We ran r2SCAN on Mo1 N4 Ti4 (I4/m) and found that its density is 6.10 g/cm³, its energy above competing phases is 98 meV/atom, its cohesive energy is 6.46 eV/atom and its states at Fermi level is 0.29 per eV per atom.
We ran r2SCAN on Ge1 S4 Zn2 (I-42m) and found that its bulk modulus is 48 GPa.
When the (0001) surface plane of Ga1 Mn12 Sn11 Zr2 (P-6m2) is calculated with r2SCAN, the surface energy is 0.80 J/m².
We ran r2SCAN on Pd1 Rh8 (I4/mmm) and found that its formation energy is 0.04 eV per atom.